Calculated properties

| Compound | Space group | Case | Method | Remark | Result |
|---|---|---|---|---|---|
| gas-phase reaction SnMeF3 → SnMeF2 + F | - | - | r²SCAN-D4//PBE0-D3(BJ) | - | BDE at 298 K 468.6 kJ/mol |
| TaSi2 | P6222 | Mo migration by the interstitial mechanism | optB86b-vdW on r²SCAN geometries | not checked against measurements | migration barrier in all three dimensions 1.16 eV; dissolution energy of Mo at the rate-limiting saddle point (reference: bulk molybdenum) 5.96 eV |
| gaseous SiH(OMe)⁻ | - | doublet, anion of: hydrido(methoxo)silicon | ωB97X-D3(BJ) | - | silicon–hydrogen distance (centre to ligand) 1.562 angstrom; d(Si–O) 1.741 angstrom; H–Si–O angle 96 ° |
| an isolated pair of neutral K and Hf atoms | - | lowest electronic state found, spin-unrestricted | scalar-relativistic r²SCAN | - | number of spin-up minus spin-down electrons with the atoms 2.2 Å apart 3; number of spin-up minus spin-down electrons with the atoms 2.4 Å apart 3; number of spin-up minus spin-down electrons with the atoms 2.6 Å apart 3; number of spin-up minus spin-down electrons with the atoms 2.8 Å apart 3; number of spin-up minus spin-down electrons with the atoms 3 Å apart 3 |
| Hf-doped SrTiO3 perovskite (1 Hf replacing Ti per 4 f.u.) | - | P1 phase, (111) thin film with 0% in-plane biaxial strain, axes apc ≤ bpc ≤ cpc | PBEsol | the same calculation in r2SCAN+rVV10 missed its lab check; for one orientation of the dopants; the cell is polar, so this may be a frozen ferroelectric's response; r2SCAN+rVV10 missed a lab check of how strain shifts anatase's soft mode; omits the quantum motion that keeps real SrTiO3 non-polar | a-axis soft-mode frequency 90 1/cm; soft phonon frequency for polarization along b 92 1/cm; soft phonon frequency for polarization along c 52 1/cm; ratio of the soft-mode dielectric strength to the ionic permittivity along a 0.13; b-axis soft-mode contribution normalized to the b-axis ionic dielectric constant 0.19; soft-mode fraction of the ionic dielectric tensor component ε_ion,cc 0.13 |
| wurtzite Al0.67Sc0.33N co-doped with Ca (8.33% of cation sites) and Hf (8.33% of cation sites) | - | relaxed lattice parameters and positions (zero stress), one Al24Sc16Hf4Ca4N48 SQS, no configurational averaging | r²SCAN+rVV10 | - | mean basal-plane Born effective charge of Al (⊥ c) 2.70 e; mean Z*∥(Al), parallel to c 2.76 e; mean basal-plane Born effective charge of Sc (⊥ c) 3.01 e; mean Z*∥(Sc), parallel to c 3.32 e; mean basal-plane Born effective charge of Hf (⊥ c) 3.60 e; mean Z*∥(Hf), parallel to c 4.33 e |
| IGZO | P2/m | pair made of a silicon dopant on a gallium site and a magnesium dopant on a zinc site (Si_{Ga}–Mg_{Zn}), Ga and Zn ordered in rows, charge +1, C1 symmetry, local vibrational mode: the 2nd highest of 4 | HSE06 at r²SCAN's lattice | its lab check passed, but had no case like this | harmonic frequency 854 1/cm |
| gas-phase dissociative ionization e⁻ + GeMe(OH) → Ge(OH)⁺ + CH3 + 2 e⁻ | - | - | CCSD(T)//ωB97X-D3(BJ) | not checked against measurements | thermochemical reaction threshold ΔE(0 K) 9.66 eV |